Si(111), with one H on each top Si atom, then modified (H replaced by Cl: 2.6 per nm²), recoil ejection of SiCl from the surface, kick along the outward normal to the group SiCl as a whole, which has 3 Si-Si bonds to the surface and whose Si lies 2.08 Å below the highest atom, 1.15 nm² cell at 0 K, one trajectory after a recoil of 9.603 eV / r2SCAN molecular dynamics / largest displacement in the slab (as the SiCl comes clear): 0.31 Å